Task: estimate the r2SCAN result for ScTaO4 (space group C2/c).
Answer: volume 11.0 Å³ per atom

Task: estimate the r2SCAN result for Ta5NbC3 (space group Cm).
Answer: lattice constant a 16.18 Å, lattice constant b 3.115 Å, lattice constant c 4.947 Å and β of the conventional cell 90.00 °

Q: What does PBE+D3(BJ) give for K3RbF2Cl2 (space group Pm)?
A: The volume is 28.1 Å³ per atom.

Task: estimate the PBE result for a Se-for-Sb substitution (next to 1 Ge and 3 Sn) in ordered Sn0.5Ge0.5Sb (space group R3m) (x_Se = 12.5%).
Answer: density of states within about 0.4 eV of the Fermi level 0.385 states/eV per atom

Task: estimate the MACE-MPA-0 (machine-learned potential) result for a 2D sheet of Bi2Sb2SeSTe4.
Answer: energy of mixing from BiSbSeTe2 and BiSbSTe2 as such sheets -3.414 meV/atom

Q: What does r2SCAN give for AlInN2 (space group P-4m2)?
A: The highest zone-centre vibration of the computed cell is 664.4 cm⁻¹ and the energy of mixing from InN and AlN in the F-43m structure is 63.92 meV/atom.

Task: estimate the LDA result for the (100) surface of FeNiB2 (space group Pmn2_1) (6.1 Å thick) (remark: doubtful).
Answer: work function 5.30 eV

Task: estimate the PBE result for InAlO3 (space group R32).
Answer: shear modulus (Hill average) 84.42 GPa, Young's modulus (Hill average) 220.1 GPa, elastic constant C11 331.2 GPa, elastic constant C12 157.4 GPa, elastic constant C13 108.7 GPa and elastic constant C33 285.0 GPa

Task: estimate the PBEsol result for the (10-10) surface of lithium thiogallate (space group P-3m1) (18.3 Å thick).
Answer: electron affinity 4.98 eV

Task: estimate the PBEsol result for the (100) surface of TiVGe2Si2 (space group C2) (8.3 Å film).
Answer: density of states within about 0.2 eV of the Fermi level 0.651 states/eV per atom

Q: What does PBE give for the (11-20) surface of MgHgSeTe (space group R3m) (4.4 Å film) (remark: doubtful: it includes the strain energy of another functional's geometry)?
A: The surface energy is 0.23 J/m².

Q: What does LAK give for an In-for-Hf substitution (4-fold site) in hafnium(IV) nitride (space group I4_1/amd) (substituted fraction x = 1/12) (remark: doubtful: it includes the strain energy of another functional's geometry)?
A: The substitution energy is 5.39 eV.